DFT results

| formula | method | remark | result |
|---|---|---|---|
| amorphous Sn80Al20 oxide | r2SCAN with HSE06's shift | a learned potential made the glass | computed optical gap E_opt from Tauc extrapolation 2.48 eV; refractive index (633 nm) 2.021 |
| amorphous Hf0.45Ti0.37Al0.18O1.91 | r2SCAN with HSE06's shift | a learned potential made the glass | computed optical gap E_opt from Tauc extrapolation 4.32 eV; refractive index (633 nm) 2.131 |
| amorphous Al0.66Nb0.34O1.84 | r2SCAN with HSE06's shift | a learned potential made the glass | computed optical gap E_opt from Tauc extrapolation 4.29 eV; refractive index (633 nm) 1.909 |
| amorphous Ge0.31Te0.38S0.31 | r2SCAN with HSE06's shift | a learned potential made the glass; this method failed a lab check: Tauc gap, between like materials | computed optical gap E_opt from Tauc extrapolation 0.853 eV |
| amorphous zirconium aluminum yttrium oxynitride (Al/(Zr+Al+Y) = 0.37, Y/(Zr+Al+Y) = 0.25, N/(N+O) = 0.25) | r2SCAN with HSE06's shift | a learned potential made the glass | computed optical gap E_opt from Tauc extrapolation 3.85 eV; refractive index (633 nm) 2.150 |
| amorphous Hf27Ta27La22Te24 oxide | r2SCAN with HSE06's shift | a learned potential made the glass | computed optical gap E_opt from Tauc extrapolation 4.57 eV; refractive index (633 nm) 2.062 |
| amorphous Ge37As26Ga6S31 | r2SCAN with HSE06's shift | a learned potential made the glass; this method failed a lab check: Tauc gap, between like materials | computed optical gap E_opt from Tauc extrapolation 0.765 eV |
| amorphous Hf0.89Ti0.11Ox | r2SCAN with HSE06's shift | a learned potential made the glass | computed optical gap E_opt from Tauc extrapolation 4.41 eV; refractive index (633 nm) 2.093 |
| amorphous Al0.8Zn0.2O1.4 | r2SCAN with HSE06's shift | a learned potential made the glass | computed optical gap E_opt from Tauc extrapolation 4.60 eV; refractive index (633 nm) 1.695 |
| amorphous Al54La46 oxide | r2SCAN with HSE06's shift | a learned potential made the glass | computed optical gap E_opt from Tauc extrapolation 5.67 eV; refractive index (633 nm) 1.873 |
| amorphous aluminum strontium oxynitride (Sr/(Al+Sr) = 0.32, N/(N+O) = 0.21) | r2SCAN with HSE06's shift | a learned potential made the glass | computed optical gap E_opt from Tauc extrapolation 4.26 eV; refractive index (633 nm) 1.785 |
| amorphous Sn59Ge30W11 oxide | r2SCAN with HSE06's shift | a learned potential made the glass | computed optical gap E_opt from Tauc extrapolation 3.16 eV; refractive index (633 nm) 1.945 |
| amorphous Si49Ca29Al22 oxynitride with 33% N | r2SCAN with HSE06's shift | a learned potential made the glass | computed optical gap E_opt from Tauc extrapolation 5.26 eV; refractive index (633 nm) 1.762 |
| amorphous As27Ge19Te40Se14 | r2SCAN with HSE06's shift | a learned potential made the glass; this method failed a lab check: Tauc gap, between like materials | computed optical gap E_opt from Tauc extrapolation 0.729 eV |
| amorphous silicon zirconium oxynitride (Zr/(Si+Zr) = 0.07, N/(N+O) = 0.87) | r2SCAN with HSE06's shift | a learned potential made the glass | computed optical gap E_opt from Tauc extrapolation 3.64 eV; refractive index (633 nm) 2.032 |
| amorphous Si70Al30 oxynitride with 45% N | r2SCAN with HSE06's shift | a learned potential made the glass | computed optical gap E_opt from Tauc extrapolation 5.32 eV; refractive index (633 nm) 1.783 |
| amorphous Bi0.5Zr0.35Hf0.15O1.75 | r2SCAN with HSE06's shift | a learned potential made the glass | computed optical gap E_opt from Tauc extrapolation 3.41 eV; refractive index (633 nm) 2.332 |
| amorphous hafnium aluminum oxynitride (Al/(Hf+Al) = 0.29, N/(N+O) = 0.3) | r2SCAN with HSE06's shift | a learned potential made the glass | computed optical gap E_opt from Tauc extrapolation 3.84 eV; refractive index (633 nm) 2.221 |
| amorphous hafnium silicon aluminum oxynitride (Si/(Hf+Si+Al) = 0.3, Al/(Hf+Si+Al) = 0.12, N/(N+O) = 0.24) | r2SCAN with HSE06's shift | a learned potential made the glass | computed optical gap E_opt from Tauc extrapolation 4.11 eV; refractive index (633 nm) 2.024 |
| amorphous Hf0.66Si0.22Ta0.12O2.06 | r2SCAN with HSE06's shift | a learned potential made the glass | computed optical gap E_opt from Tauc extrapolation 5.31 eV; refractive index (633 nm) 1.967 |
| amorphous Sn0.73Ga0.2In0.07Ox | r2SCAN with HSE06's shift | a learned potential made the glass | computed optical gap E_opt from Tauc extrapolation 2.23 eV; refractive index (633 nm) 2.076 |
| amorphous silicon aluminum oxynitride (Al/(Si+Al) = 0.12, N/(N+O) = 0.53) | r2SCAN with HSE06's shift | a learned potential made the glass | computed optical gap E_opt from Tauc extrapolation 5.03 eV; refractive index (633 nm) 1.801 |